## AlF₆Rb₃ (#139)
HSE06 results
remark: doubtful
hole mass (harmonic mean over directions): 7.457 m_e